| Crystal | Case | Theory | Remark | Result |
|---|---|---|---|---|
| 3R-TaSe₂ | - | PET-MAD-S 1.6 (machine-learned potential) | doubtful: it includes the strain energy of another functional's geometry | E_f -0.92 eV/atom |
| 2H-CuAlO₂ | -4.5% uniaxial strain along [0001] | GW (G₀W₀@PBE) | - | calculated minimum direct band gap 3.599 eV |